Calculated properties

We ran MACE-MPA-0 (machine-learned potential) on a neutral Va_{O} center (site 1 of 3) in RhPO5 in C2/c (28 atoms per supercell, pure elements as reference) and found that its E_form is 0.86 eV.
When a Br_{Se} center (next to 1 Mo and 2 W) in W2TiMoSe8 in Pmm2 (1 out of 16) is calculated with HSE12s+SOC, the DOS near EF (about ±0.4 eV) is 0.217 states/eV per atom.
We ran r²SCAN+rVV10 on Fe3PtNi4 in Cmmm and found that its V/N is 11.6 Å3/atom.
We ran r2SCAN on the Ba2NiB2O6(100) surface in C2/m (t_film = 12.3 Å) and found that its average nearest-neighbor distance ⟨dNN⟩ is 1.690 Å, its film thickness t from the outermost nuclear positions is 12.19 Å and its shortest interatomic contact is 1.349 Å.
When the hexagonal zinc metatitanate(10-11) surface (t_film = 8.4 Å) is calculated with HISS (remark: doubtful: it includes the strain energy of another functional's geometry), the surface energy σ is 1.23 J/m2.
We ran r2SCAN on the Pt3Au(110) surface in Pmmm (t_film = 9.1 Å) and found that its surface energy σ is 1.46 J/m2.
We ran WC on Pb3Sn2S3Se2 in I4mm (remark: doubtful: the gap is so narrow that the bands may be inverted) and found that its me* is 0.29 mₑ.
When the (010) surface of Hf2TiMoN2 in Amm2 (3.7 Å film) is calculated with HISS (remark: doubtful: it includes the strain energy of another functional's geometry), the surface energy σ is 2.86 J/m2.
When UPt2Sn in P63/mmc is calculated with r²SCAN-L, the DOS near EF (about ±0.4 eV) is 0.999 states/eV per atom, the spin polarization ratio near the Fermi energy is 32.08 % and the maximum spin magnetic moment on a single atom is 1.983 Bohr magnetons.
When a Sn_{Ga} center in YRhInGa4 in P4/mmm (1 out of 16) is calculated with HSE06, the DOS near EF (about ±0.4 eV) is 0.257 states/eV per atom.
When the Nb7Fe6(10-11) surface in R-3m (t_film = 4.2 Å) is calculated with r2SCAN, the magnetic moment is 1.13 μ_B/atom.
We ran r2SCAN on the BaPdGe3(100) surface in I4mm (t_film = 6.8 Å) and found that its average nearest-neighbor distance ⟨dNN⟩ is 2.706 Å, its film thickness t from the outermost nuclear positions is 4.748 Å and its shortest interatomic contact is 2.446 Å.